DFT results

At the r2SCAN+rVV10 level, 1T-platinum diselenide (remark: doubtful: it relaxed to a cell whose proportions differ from the given one's by over 8%) shows a wavenumber of the lowest-lying optical phonon at the Brillouin zone centre (negative if imaginary) of 175.5 cm^-1.
At the PET-OMat-S (machine-learned potential) level, the Eu-Co-Ag compound EuCo3Ag2 (space group P6/mmm) shows a wavenumber of the lowest-lying optical phonon at the Brillouin zone centre (negative if imaginary) of 19.96 cm^-1.
At the LDA level, ordered Ta0.5Nb0.5N (space group Imm2) shows a wavenumber of the lowest-lying optical phonon at the Brillouin zone centre (negative if imaginary) of 198.7 cm^-1.
According to PET-MAD-S 1.6 (machine-learned potential), zinc tin antimonide (ZnSnSb2) (space group I-42d) (+1.6% strain along [001], no Poisson relaxation) has a wavenumber of the lowest-lying optical phonon at the Brillouin zone centre (negative if imaginary) of 58.91 cm^-1.
At the PBEsol level, AlBN2 (space group P3m1) (-1% isotropic strain within the (0001) plane) shows a wavenumber of the lowest-lying optical phonon at the Brillouin zone centre (negative if imaginary) of 300.8 cm^-1 and a mean high-frequency relative permittivity of 4.940.
According to GFN1-xTB (tight binding), Ge4SnC3 (space group P3m1) has a wavenumber of the lowest-lying optical phonon at the Brillouin zone centre (negative if imaginary) of 33.13 cm^-1.
According to PBE, the thallium aluminum antimonide TlAlSb2 (space group P-4m2) (in the unit cell of InAlSb2) has a wavenumber of the lowest-lying optical phonon at the Brillouin zone centre (negative if imaginary) of 30.64 cm^-1.
According to PET-OMat-S (machine-learned potential), the hafnium zirconium niobium oxide HfZr2NbO8 (space group Pmm2) has a wavenumber of the lowest-lying optical phonon at the Brillouin zone centre (negative if imaginary) of 28.14 cm^-1.
According to MACE-MPA-0 (machine-learned potential), the calcium lead oxide CaPbO2 (space group Pmma) has a wavenumber of the lowest-lying optical phonon at the Brillouin zone centre (negative if imaginary) of 64.27 cm^-1.
At the PET-MAD-S 1.6 (machine-learned potential) level, GeTi2C2Sn (space group P3m1) shows a wavenumber of the lowest-lying optical phonon at the Brillouin zone centre (negative if imaginary) of 64.02 cm^-1.
According to PBEsol, B11 ZrAg ((100)-plane biaxial strain: -1.5%, cell clamped out of plane) has a wavenumber of the lowest-lying optical phonon at the Brillouin zone centre (negative if imaginary) of 135.2 cm^-1.
According to MACE-MPA-0 (machine-learned potential), Li2PtGa (space group F-43m) has a wavenumber of the lowest-lying optical phonon at the Brillouin zone centre (negative if imaginary) of 131.7 cm^-1.
According to PET-MAD-S 1.6 (machine-learned potential), cuprite (dicopper oxide) ((110)-plane biaxial strain: +2.4%, cell clamped out of plane) has a wavenumber of the lowest-lying optical phonon at the Brillouin zone centre (negative if imaginary) of 69.24 cm^-1.
According to PET-OMat-S (machine-learned potential), Al2PSb (space group R3m) has a wavenumber of the lowest-lying optical phonon at the Brillouin zone centre (negative if imaginary) of 65.57 cm^-1.
At the MACE-MPA-0 (machine-learned potential) level, an atomically thin sheet of ordered W0.5Mo0.5Se2 (uniaxial strain of +1.5% in the sheet plane, transverse to the shortest primitive vector) shows a wavenumber of the lowest-lying optical phonon at the Brillouin zone centre (negative if imaginary) of 99.86 cm^-1.
At the SevenNet-0 (machine-learned potential) level, Mg2ZrSiO6 (space group R3) shows a wavenumber of the lowest-lying optical phonon at the Brillouin zone centre (negative if imaginary) of 181.5 cm^-1.
At the PET-MAD-S 1.6 (machine-learned potential) level, InGaN2 (space group Pmc21) (+1.5% uniaxial strain along [010], other dimensions held) shows a wavenumber of the lowest-lying optical phonon at the Brillouin zone centre (negative if imaginary) of 92.33 cm^-1.
According to MACE-MPA-0 (machine-learned potential), the Pd-Ag-Cd-In compound PdAg4Cd2In (space group R-3m) has a wavenumber of the lowest-lying optical phonon at the Brillouin zone centre (negative if imaginary) of 43.25 cm^-1.
At the CHGNet 0.3.0 (machine-learned potential) level, the lanthanum nickel aluminum oxide La2NiAlO6 (space group P4/mmm) shows a wavenumber of the lowest-lying optical phonon at the Brillouin zone centre (negative if imaginary) of 51.11 cm^-1.
At the PET-OMAD-S (machine-learned potential) level, the yttrium scandium indium nitride YSc2InN4 (space group Pmm2) shows a wavenumber of the lowest-lying optical phonon at the Brillouin zone centre (negative if imaginary) of 107.2 cm^-1.
At the PET-MAD-S 1.6+D3(BJ) (machine-learned potential) level, Y2ScInN4 (space group R3m) shows a wavenumber of the lowest-lying optical phonon at the Brillouin zone centre (negative if imaginary) of 97.55 cm^-1.
At the PBEsol level, the potassium aluminum telluride KAlTe2 (space group I4/mcm) (+2% isotropic strain within the (001) plane) shows a wavenumber of the lowest-lying optical phonon at the Brillouin zone centre (negative if imaginary) of 56.00 cm^-1, a mean high-frequency relative permittivity of 6.417 and a long-wavelength refractive index n∞ averaged over polarisation directions of 2.533.
According to PBE, In3P2Sb (space group P3m1) has a wavenumber of the lowest-lying optical phonon at the Brillouin zone centre (negative if imaginary) of 32.62 cm^-1.
At the revPBE level, an atomically thin sheet of niobium disulphide (NbS2) (isotropic in-plane strain of +6%) shows a wavenumber of the lowest-lying optical phonon at the Brillouin zone centre (negative if imaginary) of 157.6 cm^-1.
According to PET-MAD-S 1.6 (machine-learned potential), TiHfCN (space group Cm) has a wavenumber of the lowest-lying optical phonon at the Brillouin zone centre (negative if imaginary) of 137.6 cm^-1.
At the PET-OMAD-S+D3(BJ) (machine-learned potential) level, In4Al2B2Sb3As5 (space group Pm) shows a wavenumber of the lowest-lying optical phonon at the Brillouin zone centre (negative if imaginary) of 37.91 cm^-1.
At the PBEsol level, ordered K0.5Na0.5F (space group R-3m) ([11-20]–[0001] shear strain: +2.25%) shows a wavenumber of the lowest-lying optical phonon at the Brillouin zone centre (negative if imaginary) of 130.5 cm^-1 and a mean high-frequency relative permittivity of 1.987.
At the r²SCAN level, Cd2AgZn (space group Fm-3m) shows a wavenumber of the lowest-lying optical phonon at the Brillouin zone centre (negative if imaginary) of 93.31 cm^-1.
According to PBE+D3(BJ), ordered InSe0.5S0.5 (space group P-6m2) has a wavenumber of the lowest-lying optical phonon at the Brillouin zone centre (negative if imaginary) of 20.77 cm^-1.
At the MACE-MPA-0 (machine-learned potential) level, wurtzite aluminum arsenide shows a wavenumber of the lowest-lying optical phonon at the Brillouin zone centre (negative if imaginary) of 86.00 cm^-1.
At the PBEsol level, Pt2NCl (space group P-4m2) ((001)-plane biaxial strain: +1.6%, cell clamped out of plane) shows a wavenumber of the lowest-lying optical phonon at the Brillouin zone centre (negative if imaginary) of 100.6 cm^-1.
According to PET-OMAD-S+D3(BJ) (machine-learned potential), Mg4SSe2Te (space group Pmm2) has a wavenumber of the lowest-lying optical phonon at the Brillouin zone centre (negative if imaginary) of 40.32 cm^-1.